Simulation summary

1. Y$_5$InN$_6$ (C2/m): SCAN harmonic mean of the directional hole effective masses 0.498 m0
2. TaNbO$_5$ (Pm): HSE06@PBE theoretical energy gap 3.7 eV
3. GaAl$_7$P$_8$ (Pm), -1% uniaxial deformation along [010]: LDA average electron effective mass 0.32 m0
4. GaAsP$_2$Se$_6$ (P2$_1$), (100)-plane biaxial strain: -1%: PBEsol mean atomic volume 23 Å3/atom
5. SrRuO$_3$ (Pnma), (100)-plane biaxial strain: -2.4%: PBEsol near-Fermi-level density of states (DOS, window half-width ≈ 0.4 eV) 0.792 states/eV per atom, strain energy 9.569 meV atom⁻¹, ⟨σ$_∥$⟩ (tension positive) -5.260 GPa
6. FeCo (Pm$\bar{3}$m), using the FePd cell parameters: r2SCAN near-Fermi-level density of states (DOS, window half-width ≈ 0.2 eV) 0.237 states/eV per atom, largest single-site spin moment (m$_{max}$) 3.222 Bohr magnetons [experimental value: unstrained Fe0.5Co0.5 (alloy): ordered moment 2.9 μB (for Fe, neutron diffraction)]
7. HfTi$_3$O$_8$ (C222), +2.25% uniaxial deformation along [100]: LDA strain energy 2.886 meV atom⁻¹, uniaxial tensile stress (negative in compression) 3.576 GPa
8. rock-salt YS: rSCAN near-Fermi-level density of states (DOS, window half-width ≈ 0.2 eV) 0.444 states/eV per atom, Fermi velocity averaged over the Fermi surface 8.953 10⁵ m/s